DFT (r2SCAN) gives the (110) surface of Cr4CoAl3 [P4/mmm] a surface energy σ of 1.95 J/m^2.
DFT (r2SCAN) predicts that TaReOsAl [F-43m] has a ΔH_f of -0.45 eV per atom.
r²SCAN+rVV10 gives GaZnSi₂P₄ [#5] a ΔH_f of -0.28 eV per atom.
r²SCAN+U+rVV10 gives TiBiSiO₅ [#15] an atomic volume of 12.1 A^3/atom.